Calculated properties

Crystal & System & Functional & Remark & Result \\
\hline
reaction Mo(CH2CHCH2)Cp(CO)2* → Mo(cyclo[CCHCHCHCH])(CH2CHCH2)(CO)2* + H* on Mo(110) precovered with 4.6 O per nm² & 1.75 nm² cell & harmonic transition-state theory on rev-vdW-DF2 & this method missed its lab check on clean surfaces' barriers; the barrier may be too high, as the path starts above the reactants' lowest state; any barrier to entering the layer is left out; may be too fast, as any rise to the separated fragments isn't counted & log10 of the reaction probability per collision from the gas (300 °C, if the layer doesn't block it) 0.0 \\
C interstitial near the SiO2/4H-SiC(11-20) interface & 4.6 Å into the amorphous SiO2 from interface 2, bonded to 1 O + 1 Si at charge +2, bonded to 1 O + 2 Si at charge -2 & HISS & one site in one model; a metastable level in HSE06; includes a wider rearrangement of the stack; its rebonding leaves an atom further out short of a bond; not converged with the cell's size; the same calculation in HSE06 missed its lab check & transition level above valence band of 4H-SiC (+2/+1) 2.04 eV \\